Cd$_{3}$ZnF$_{8}$ (space group Pm-3m) by r2SCAN meta-GGA → shortest Zn–F bond length 2.22 angstrom, shortest Cd–F bond length 2.32 angstrom
SrNiPd2In4 (space group R-3m) by r2SCAN meta-GGA → shortest Ni–In bond length 2.75 angstrom, shortest Pd–In bond length 2.75 angstrom, shortest Sr–In bond length 3.40 angstrom
copper silver sulfide (AgCuS) (space group Fddd) by r2SCAN meta-GGA → shortest Cu–S bond length 2.15 angstrom, shortest Ag–S bond length 2.64 angstrom
NaRhTe$_{2}$ (space group P-3m1) by r2SCAN+rVV10 → shortest Rh–Te bond length 2.68 angstrom, shortest Na–Te bond length 3.18 angstrom
LaPdPtIn (space group P-3m1) by r2SCAN meta-GGA → shortest Pd–In bond length 2.77 angstrom, shortest Pt–In bond length 2.80 angstrom, shortest La–Pt bond length 3.07 angstrom
NiPd$_{5}$Au$_{6}$ (space group Immm) by r2SCAN meta-GGA → shortest Pd–Au bond length 2.76 angstrom, shortest Ni–Au bond length 2.79 angstrom
Sc$_{4}$Mg$_{5}$Pd$_{2}$ (space group P2/m) by r2SCAN meta-GGA → shortest Sc–Pd bond length 2.68 angstrom, shortest Mg–Pd bond length 2.83 angstrom, minimum Mg–Mg interatomic distance 2.91 angstrom
Fe$_{2}$SnCl$_{8}$ (space group C2/m) by r2SCAN+U+rVV10 → shortest Fe–Cl bond length 2.16 angstrom, shortest Sn–Cl bond length 2.79 angstrom
Ta2Ni3Al (space group P63/mmc) by r2SCAN meta-GGA → minimum Ni–Ni interatomic distance 2.37 angstrom, shortest Ni–Al bond length 2.41 angstrom, shortest Ta–Ni bond length 2.79 angstrom
LaCo2Al (space group P63/mmc) by r2SCAN meta-GGA → shortest Co–Al bond length 2.44 angstrom, shortest La–Co bond length 2.75 angstrom
LiPuBr3 (space group P21/m) by r2SCAN+U → shortest Li–Br bond length 2.49 angstrom, shortest Pu–Br bond length 3.02 angstrom
Sc$_{11}$Mg$_{9}$Ag$_{4}$ (space group Cmmm) by r2SCAN meta-GGA → shortest Sc–Ag bond length 2.82 angstrom, shortest Mg–Ag bond length 3.03 angstrom, minimum Mg–Mg interatomic distance 3.08 angstrom, shortest Sc–Mg bond length 3.09 angstrom
Ba3Pd2Bi4 (space group C2/m) by r2SCAN+rVV10 → shortest Pd–Bi bond length 2.68 angstrom, shortest Ba–Pd bond length 3.26 angstrom, shortest Ba–Bi bond length 3.58 angstrom
Hg9O2F14 (space group P-3) by r2SCAN+rVV10 → shortest Hg–F bond length 2.14 angstrom, shortest Hg–O bond length 2.14 angstrom
La3Y4In4 (space group Immm) by r2SCAN meta-GGA → minimum In–In interatomic distance 3.04 angstrom, shortest Y–In bond length 3.08 angstrom, shortest La–In bond length 3.50 angstrom
quaternary Heusler CrFeCoGa by r2SCAN meta-GGA → shortest Cr–Co bond length 2.50 angstrom, shortest Cr–Fe bond length 2.50 angstrom, shortest Fe–Ga bond length 2.50 angstrom
Rb$_{2}$Cd(CO$_{3}$)$_{2}$ (space group R-3m) by r2SCAN meta-GGA → shortest C–O bond length 1.29 angstrom, shortest Cd–O bond length 2.30 angstrom, shortest Rb–O bond length 2.88 angstrom
Hf$_{4}$SiC$_{2}$Sb (space group P-6m2) by r2SCAN meta-GGA → shortest Hf–C bond length 2.28 angstrom, shortest Hf–Si bond length 2.80 angstrom, shortest Hf–Sb bond length 2.98 angstrom
Cs$_{3}$Te$_{2}$S (space group P-62m) by r2SCAN+rVV10 → minimum S–S interatomic distance 2.12 angstrom, minimum Te–Te interatomic distance 2.79 angstrom, shortest Cs–S bond length 3.46 angstrom
La$_{2}$MoO$_{4}$(SeO$_{3}$)$_{2}$ (space group P-1) by r2SCAN meta-GGA → shortest Se–O bond length 1.68 angstrom, shortest Mo–O bond length 1.75 angstrom, shortest La–O bond length 2.46 angstrom
ScZr$_{2}$Cu$_{3}$ (space group Cmmm) by r2SCAN meta-GGA → shortest Zr–Cu bond length 2.74 angstrom, shortest Sc–Cu bond length 2.75 angstrom
Ca2Cu5Zn5 (space group Pmmm) by r2SCAN meta-GGA → minimum Cu–Cu interatomic distance 2.51 angstrom, shortest Cu–Zn bond length 2.52 angstrom, shortest Ca–Cu bond length 2.99 angstrom
CrPd$_{4}$Au (space group C2/m) by r2SCAN meta-GGA → minimum Pd–Pd interatomic distance 2.76 angstrom, shortest Cr–Pd bond length 2.77 angstrom, shortest Pd–Au bond length 2.77 angstrom
Mg$_{30}$NiFeO$_{32}$ (space group P4/mmm) by r2SCAN+U → shortest Mg–O bond length 2.05 angstrom, shortest Fe–O bond length 2.10 angstrom, shortest Ni–O bond length 2.11 angstrom
Ca3SnBr8 (space group R-3m) by r2SCAN+rVV10 → shortest Ca–Br bond length 2.90 angstrom, shortest Sn–Br bond length 2.97 angstrom
Ba$_{3}$Pd$_{4}$Al$_{7}$ (space group C2/m) by r2SCAN meta-GGA → shortest Pd–Al bond length 2.50 angstrom, minimum Al–Al interatomic distance 2.66 angstrom, shortest Ba–Pd bond length 3.13 angstrom
Mg$_{2}$HfAu$_{3}$ (space group P4/mmm) by r2SCAN meta-GGA → shortest Mg–Au bond length 2.83 angstrom, shortest Hf–Au bond length 2.92 angstrom
Ag2BiInS4 (space group Pmn21) by r2SCAN+rVV10 → shortest In–S bond length 2.43 angstrom, shortest Ag–S bond length 2.54 angstrom, shortest Bi–S bond length 2.61 angstrom
C$_{14}$H$_{16}$BrNO$_{4}$ (space group P2$_{1}$) by r2SCAN+rVV10 → shortest H–N bond length 1.03 angstrom, shortest C–H bond length 1.08 angstrom, shortest C–O bond length 1.23 angstrom, minimum C–C interatomic distance 1.38 angstrom, shortest C–Br bond length 1.90 angstrom
Pt4Cu3Ga2 (space group C2/m) by r2SCAN meta-GGA → minimum Cu–Cu interatomic distance 2.49 angstrom, shortest Cu–Ga bond length 2.53 angstrom, shortest Pt–Ga bond length 2.57 angstrom, shortest Pt–Cu bond length 2.60 angstrom
CaCo$_{2}$Ga$_{2}$ (space group P4/nmm) by r2SCAN meta-GGA → shortest Co–Ga bond length 2.36 angstrom, shortest Ca–Co bond length 3.10 angstrom
Fe$_{4}$Ti$_{2}$O$_{9}$ (space group P-1) by r2SCAN+U → shortest Ti–O bond length 1.86 angstrom, shortest Fe–O bond length 1.93 angstrom